DFT results

## intermetallic Hf4ZnCu (P4/mmm, no. 123)
DFT-PBEsol results
ρλ perpendicular to the c-axis: 11.78 10⁻¹⁶ Ω m²
c-axis resistivity–mean free path product: 21.44 10⁻¹⁶ Ω m²
ν_VRH: 0.310
longitudinal wave velocity of the polycrystalline aggregate: 3.941 km s⁻¹
speed of sound (shear waves, polycrystal): 2.067 km s⁻¹
Debye temperature (elastic): 260.0 K

## Ag (Fm-3m, no. 225), (111)-plane biaxial strain: +3%, cell clamped out of plane
optB86b-vdW results
ρλ perpendicular to the c-axis: 8.856 10⁻¹⁶ Ω m²
c-axis resistivity–mean free path product: 8.604 10⁻¹⁶ Ω m²
ΔE vs. the undeformed cell: 20.61 meV per atom
mean in-plane normal stress in the tension-positive convention: 5.970 GPa

## yttrium silver arsenide (YAgAs) (P-6m2, no. 187), at the lattice parameters of YPdAs
DFT-r2SCAN results
ρλ perpendicular to the c-axis: 16.02 10⁻¹⁶ Ω m²
c-axis resistivity–mean free path product: 14.14 10⁻¹⁶ Ω m²

## SrCa2Ga (P4mm)
DFT-r2SCAN results
ρλ perpendicular to the c-axis: 21.11 10⁻¹⁶ Ω m²
c-axis resistivity–mean free path product: 16.33 10⁻¹⁶ Ω m²

## intermetallic SrCa (R-3m, no. 166), at the lattice parameters of BaCa
DFT-r2SCAN results
ρλ perpendicular to the c-axis: 13.24 10⁻¹⁶ Ω m²
c-axis resistivity–mean free path product: 15.91 10⁻¹⁶ Ω m²

## Sc3Ru2Si (P4/mmm)
DFT-PBEsol results
ρλ perpendicular to the c-axis: 10.59 10⁻¹⁶ Ω m²
c-axis resistivity–mean free path product: 28.08 10⁻¹⁶ Ω m²
ν_VRH: 0.293
longitudinal wave velocity of the polycrystalline aggregate: 6.037 km s⁻¹
speed of sound (shear waves, polycrystal): 3.268 km s⁻¹
Debye temperature (elastic): 428.8 K

## intermetallic TaAgAl (I4mm, no. 107)
DFT-r2SCAN results
ρλ perpendicular to the c-axis: 14.51 10⁻¹⁶ Ω m²
c-axis resistivity–mean free path product: 15.81 10⁻¹⁶ Ω m²

## CaIrGa3 (I4mm)
DFT-PBEsol results
ρλ perpendicular to the c-axis: 10.52 10⁻¹⁶ Ω m²
c-axis resistivity–mean free path product: 13.43 10⁻¹⁶ Ω m²
ν_VRH: 0.361
longitudinal wave velocity of the polycrystalline aggregate: 3.822 km s⁻¹
speed of sound (shear waves, polycrystal): 1.782 km s⁻¹
Debye temperature (elastic): 224.0 K